Computed values

CsK3Ge9 in I4mm by G0W0 with spin-orbit coupling => calculated Eg 2.0 eV
ZnIn2SnO6 in Ibca, No. 73 by HSE06 => calculated Eg 2.6 eV
Sr7In3O2 in Cmmm, No. 65 by r2SCAN => calculated Eg 0.0 eV
Sc3ZnO in Pm-3m, No. 221 by r2SCAN => calculated Eg 0.0 eV